a-Si3N4 with 4.3 NH2/nm² and 4.3 NH/nm², etch step (*N)2SiF2 + H2O(g) → (*N)SiF2(OH) + *NH (H2O breaking the Si-N back bond; once the site has reacted with 1 HF), fourfold-coordinated Si, initially 1.59/1.60 Å from its F neighbors and 1.72/1.73 Å from its N neighbors, 1.72 Å bond dissociates, 1.16 nm² simulation cell | r2SCAN+rVV10 (remark: its edge-sharing tetrahedra may be unusually reactive; one patch of a glass that a learned potential made; one site of one small amorphous model; the surface is metastable, as it has a lower form) | ZPE(product) − ZPE(separated reactants): 0.12 eV
Si (elemental silicon), hydrogen interstitial adjacent to sulfur at a substitutional site, spin-polarized, total moment 0 μB at charge state +1 and 1 μB at charge state 0 | DD-r2SCAN (remark: depends on the cell's size; from an extrapolated curve; such barriers missed their lab check, and real ones can be far lower) | classical barrier for electron capture at charge state +1 (configuration-coordinate diagram): 0.07 eV
a-InZnO (In:Zn = 2:1), In atom (bonded to 5 O; 3.65 Å from the defect) at interstitial H (charge +1; as a hydroxyl; nearest metals Zn at 2.7 Å, In at 2.7 Å, In at 2.9 Å, Zn at 3.0 Å and In at 3.2 Å) | DFT-r2SCAN (remark: such values missed their lab check, which had only other elements; a learned potential made the glass) | ¹¹⁵In NMR quadrupolar coupling parameter C_Q: 207 MHz | electric field gradient asymmetry parameter: 0.57
a-GaZnO (Ga:Zn = 5:1), O atom (bonded to 3 Ga; 3.01 Å from the defect) at an O vacancy holding one H (charge -1; as H on metal; the missing O was bonded to 3 Ga; nearest metals Ga at 1.5 Å, Ga at 1.7 Å, Ga at 1.9 Å, Ga at 3.3 Å and Ga at 3.5 Å) | LAK on r2SCAN geometries (remark: such values missed their lab check; a learned potential made the glass; metals trap two of the electrons, and in HSE06 such forms are almost never as stable as charge +1) | ¹⁷O QCC (C_Q): 5.20 MHz
ZnTe (zinc telluride) [No. 216], (111) coherent twin boundary, rotation twin, stretched 3% perpendicular to the twin plane, work against the corresponding constant stress counted | HSE06 on r2SCAN geometries (remark: not checked against measurements) | fault energy per unit area: 6.0 mJ/m²
2H-tungsten(IV) selenide, iron interstitial, under the most favourable growth conditions for the dopant, Δμ_Fe = 0 eV relative to the elemental phase | r2SCAN+rVV10 with HSE06 band edges (remark: a lower state may be missing; the defect may not keep this charge in a larger cell; not checked against measurements) | charge-state -2 formation energy (E_F at the VB maximum): 5.77 eV
one F atom replacing one O atom in a-InGaZnO4, charge -1, as a fluoride ion, with two electrons trapped near it, with F bonded to Zn at 2.18 Å, In at 2.20 Å, Ga at 2.33 Å | DFT-r2SCAN (remark: a learned potential made the glass; in a larger cell the conduction band may take its electrons) | highest harmonic vibrational frequency of the defect atoms (host fixed): 324 1/cm | net charge on that F (Bader partitioning): -0.82 e
ZrO2:(Ba,Nb) in the polar Pca2₁ phase, on 3.12% and 6.25% of cation sites respectively, zero stress, single Zr29Nb2BaO64 SQS, single domain, axis 1 ∥ long axis, axis 3 ∥ P (fluorite reference) | DFT (LDA) (remark: not checked against measurements) | C44: 82 GPa | C55: 88 GPa | C66: 121 GPa
hydroxylated (0001) surface of α-Al2O3 with a bridging OH density of 15.3 nm⁻², Si atom (bonded to 2 H and 2 Cl, and to O of the surface) of intact adsorbed SiH2Cl2, adsorbate coverage of 0.73 per nm² | r2SCAN on r2SCAN+rVV10 geometries (remark: a bond of the surface opens) | net Bader charge of the silicon atom in the ground state: 2.80 e | net Bader charge of the core-ionized silicon atom, core-hole charge included: 2.13 e | number of electrons gained by the adsorbate on core-hole formation from Bader analysis, which overestimates the charge transfer: 0.26
pair of neutral V and Ga atoms in vacuum, lowest-energy state found, with respect to the isolated atoms | scalar-relativistic Hartree-Fock (remark: not checked against measurements) | energy relative to the separated atoms at R = 2 Å: 2.101 eV | energy relative to the separated atoms at R = 2.2 Å: 0.938 eV
e + TaS2 → S + TaS+ + 2e (dissociative ionization, gas phase) | PBE0-D3(BJ)//ωB97X-D3(BJ) (remark: not checked against measurements; a ground state's spin is unsure) | thermodynamic threshold (T = 0 K): 12.78 eV
Pca2₁ ZrO2 with 3.12% Ca on cation sites, compensated by vacancies on 1.56% of O sites, ε = 0% (biaxial), (111) film, Zr31CaO63 SQS supercell, uniform P reversal along the tetragonal-mediated path | HSE06 on r2SCAN+rVV10 geometries (remark: not checked against measurements) | ferroelectric switching barrier: 30.9 meV per formula unit
gas-phase reaction Ir(EtCp)(CO)2 → Ir(EtCp)(CO) + CO | r2SCAN-D4//PBE0-D3(BJ) (remark: not checked against measurements; a ground state's spin is unsure) | BDE at 298 K: 297.4 kJ/mol
amorphous In-Ga-Zn oxide (In:Ga:Zn = 1:1:2), Zn atom (neighbours O at 1.93, 1.98, 2.09 and 2.25 Å; nearest metal Zn at 2.87 Å; 1.9 Å from the defect) at an O vacancy (charge +1; the missing O was bonded to 1 In and 2 Zn; nearest metals Zn at 1.9 Å, In at 2.0 Å, Zn at 2.4 Å, Zn at 2.8 Å and In at 3.4 Å) | LAK on r2SCAN geometries (remark: a learned potential made the glass; this form is never the stable one in HSE06) | spin-up minus spin-down s-electron count in the atomic PAW sphere: 0.013 electrons | atomic p spin population (PAW sphere): 0.021 electrons | d contribution to the atomic spin moment inside the PAW sphere: 0.015 electrons
ZnO (zinc(II) oxide) [No. 186], (11-20) IDB* | DFT-r2SCAN (remark: not checked against measurements) | fault energy per unit area: 193 mJ/m²
NbN (niobium mononitride) [No. 187], hydrogen interstitial, P_H2 = 1 bar, solid solution only, compounds not considered | PBEsol on rescaled r2SCAN geometries (remark: not checked against measurements) | common logarithm of the equilibrium H-to-host atom ratio in solid solution at 100 °C: -14.1 | common logarithm of the equilibrium H-to-host atom ratio in solid solution at 400 °C: -9.5 | common logarithm of the equilibrium H-to-host atom ratio in solid solution at 800 °C: -7.5